Calculated properties

Crystal, Space group, Functional, Result
Fr2KGaCl6, Fm-3m, r2SCAN+rVV10, volume 30 Å³/atom
Na4Ce3PmS8, R-3m, DFT (r2SCAN), distance to the next valence band of its spin 0.00 eV; distance to the valence top of the other spin 2.02 eV
Mg30ZnFeO32, P4/mmm, r2SCAN+U, electron density of states mass 12 m_e; effective density of conduction states at 300 K 1.1e+21 per cm³; distance to the next conduction band of its spin 0.11 eV; distance to the conduction bottom of the other spin 0.11 eV; hole density of states mass 13 m_e; effective density of valence states at 300 K 1.2e+21 per cm³
In4Ge, C2/m, DFT (r2SCAN), mean Bader charge (In) 0.06 e; mean Bader charge (Ge) -0.26 e